We ran r2SCAN on HgK2Te2 (space group I4/mmm) and found that its hole mass (harmonic mean over directions) is 0.825 m_e and its median energy of the optical transitions is 4.726 eV. We ran optB86b-vdW on ordered In0.8Ga0.2P (space group I-4) and found that its hole mass (harmonic mean over directions) is 0.130 m_e. We ran LDA on BiHgCsBr3Cl3 (space group P1) (remark: doubtful) and found that its hole mass (harmonic mean over directions) is 8.761 m_e. When WBi6O12 (space group R-3) is calculated with HLE17, the hole mass (harmonic mean over directions) is 1.214 m_e. We ran HISS on Ag2RbFrTeSe (space group C2/m) and found that its hole mass (harmonic mean over directions) is 0.248 m_e and its energy of mixing from FrRbAg2Te2 and FrRbAg2Se2 in the P-3m1 structure is 6.318 meV/atom. We ran r2SCAN+rVV10 on Zr2Hg3Cs2S8 (space group P-1) (remark: doubtful) and found that its hole mass (harmonic mean over directions) is 2.829 m_e. We ran LDA on Bi4Rh4TiHf3 (space group P-43m) and found that its hole mass (harmonic mean over directions) is 0.302 m_e. We ran r2SCAN on Mg2CdZnTe4 (space group P-4m2) and found that its hole mass (harmonic mean over directions) is 0.341 m_e.